First-principles data

HgSn9Se18 (R3m, #160) was studied in r²SCAN+rVV10, where its magnetic moment per atom equals 0.00 Bohr magnetons per atom.

Within DFT-r2SCAN, Ti2ZnSb3(131) (Fmm2, #42) is found to have a r²SCAN adsorption energy of H of 0.13 eV, a CH3 adsorption energy using the regularized-restored SCAN (r²SCAN) functional of 0.69 eV and a r²SCAN adsorption energy difference ΔE_H − ΔE_CH3 of -0.57 eV.